DFT results

RPBE//rev-vdW-DF2 run on H2 on F-precovered Mo(321) (10.8 F/nm²), lateral cell area: 1.11 nm² (remark: the same calculation in rev-vdW-DF2 missed its lab check on clean surfaces; it may split as it lands; it binds differently on the clean surface) finished: shift in adsorption energy vs. the clean surface (positive if weaker) = 0.29 eV
optB88-vdW//rev-vdW-DF2 run on adsorbed oxygen atom on a ruthenium (0001) surface already bearing 1.9 acetylacetonate groups per square nanometer, 1.59 nm² cell, acac: acetylacetonate (remark: the same calculation in rev-vdW-DF2 missed its lab check on clean surfaces; the clean surface's cell may differ in width) finished: shift in adsorption energy vs. the clean surface (positive if weaker) = 0.20 eV
rev-vdW-DF2 run on Ni(Me-amd) adsorbed on Al/Ni-terminated NiAl(110) precovered with 4.9 CN per nm², 1.64 nm² cell, Me-amd: N,N'-dimethylacetamidinate (remark: this method missed its lab check on clean surfaces; the clean surface's cell may differ in width; it binds differently on the clean surface) finished: shift in adsorption energy vs. the clean surface (positive if weaker) = -0.72 eV
rev-vdW-DF2 run on O2 on O-precovered Rh(111) (9.9 O/nm²), lateral cell area: 1.01 nm² (remark: this method missed its lab check on clean surfaces; the layer rearranges into a higher form than its reference, and a lower one may exist; an adsorbed state may be short-lived; the search may have missed a lower arrangement of the layer) finished: shift in adsorption energy vs. the clean surface (positive if weaker) = 1.28 eV